{"formula": "gallium replacing silicon at site 2 (surrounded by 1 Ge and 3 Si) in atomic layer 3 of sample 4 of an amorphous Ti0.33(Si,Ge)0.67 contact on Si0.5Ge0.5", "xc": "a tunnelling model on HSE06 with spin–orbit coupling", "log10 of the specific contact resistance in Ω cm²": -9.17}
{"formula": "O adsorbed on a Co/Ni/Co(0001) sandwich structure strained by +1%", "xc": "PET-MAD (a learned potential)", "adsorption energy ΔE_O at θ = 1/4 ML [eV]": -4.30, "E_ads(O) from 1/4 to 1/2 ML [eV]": -3.57, "differential O chemisorption energy (1/2 → 1 ML) [eV]": -2.39, "out-of-plane O vibration frequency at 1/4 monolayer [cm⁻¹]": 544}
{"formula": "phosphorus replacing silicon at site 2 (surrounded by 2 Ge and 2 Si) in atomic layer 3 of sample 12 of an amorphous Ti0.50(Si,Ge)0.50 contact on Si0.5Ge0.5", "xc": "r²SCAN", "dopant-induced volume change [Å^3]": -0.314, "energy left over after taking out the dopant atom [eV]": 0.0011, "unrecovered volume change after removing the dopant (magnitude) [Å^3]": 0.32}
{"formula": "O/Re(1 ML)/W(110) (ε = +1%)", "xc": "the mean of r2SCAN and BEEF-vdW", "adsorption energy ΔE_O at θ = 1/4 ML [eV]": -3.51, "E_ads(O) from 1/4 to 1/2 ML [eV]": -3.18, "differential O chemisorption energy (1/2 → 1 ML) [eV]": -2.73, "ΔΦ at 1/4 ML [eV]": 0.23, "out-of-plane O vibration frequency at 1/4 monolayer [cm⁻¹]": 492, "energy cost of switching the first and second atomic layers with O on the surface [eV/atom]": -0.12}
{"formula": "Sb for Si in plane 1 (site 1, with 3 Ge and 1 Si as neighbours) at a contact of amorphous Ti0.50(Si,Ge)0.50 on Si0.5Ge0.5, sample 15", "xc": "HSE06 with spin–orbit coupling", "segregation energy relative to the bulk [eV]": -1.26, "shift in the Schottky barrier for electrons [eV]": -0.379}
{"formula": "Σ9(114) boundary in molybdenum with sulfur substituting for the host atom at the large-volume site", "xc": "PET-MAD (a learned potential)", "E_seg per defect [eV]": -1.37, "γGB [J/m^2]": 0.803, "GB excess volume [angstrom]": 1.26}
{"formula": "a Σ17(410) grain boundary in W, second form, with B in hole 1", "xc": "PET-MAD (a learned potential)", "E_seg per defect [eV]": -3.64, "GB excess volume [angstrom]": 0.333}
{"formula": "a-Zr0.50Si0.50/Si (contact sample 2, dopant: Sb_Si, plane 5, site 1, NN: 4 Si)", "xc": "r2SCAN (unrelaxed, k points: 4, spin orbit: False)", "segregation energy relative to the bulk [eV]": -0.13, "shift in the Schottky barrier for electrons [eV]": -0.779}